DFT results

Task: estimate the PET-OMat-S (machine-learned potential) result for titanium-site manganese (15-fold site) in Ti5Sn3 [P63/mcm, no. 193] (1 of 20 replaced).
Answer: substitution energy 1.19 eV

Q: What does r²SCAN give for LaY3Bi2AsTe [C2/m, no. 12]?
A: The formation energy is -1.44 eV/atom.

Q: What does GGA-PBEsol give for iron-site lithium in L12 Fe3Ge (1 of 24 replaced)?
A: The density of states within about 0.4 eV of the Fermi level is 0.885 states/eV per atom, the spin polarisation near the Fermi level is -50.92 %, the net spin moment of the cell is 47.13 μB and the largest spin moment on one atom is 2.172 μB.

Q: What does HSE give for V4N3 [I4/mmm]?
A: The computed band gap is 0.00 eV.

Q: What does r²SCAN give for a neutral Ge vacancy in CaCoNiGe2 [I-4m2] (25-atom cell)?
A: The mean outward shift of the defect site's first shell of neighbours is -0.132 Å and the largest shift of a host atom is 0.364 Å.

Q: What does GGA-PBEsol give for magnesium-site manganese in MgYAu2 [P63/mmc, no. 194] (1 of 8 replaced)?
A: The density of states within about 0.4 eV of the Fermi level is 0.539 states/eV per atom, the spin polarisation near the Fermi level is -1.77 %, the net spin moment of the cell is 3.816 μB and the largest spin moment on one atom is 3.967 μB.

Task: estimate the HSE result for a neutral Nb vacancy (next to 4 Mn and 10 Nb) in Nb5Mn [P4/mmm] (24-atom cell).
Answer: density of states within about 0.4 eV of the Fermi level 0.855 states/eV per atom

Task: estimate the PET-OMat-S (machine-learned potential) result for cobalt-site germanium in L12 TiCo3 [Pm-3m, no. 221] (1 of 24 replaced).
Answer: substitution energy -0.72 eV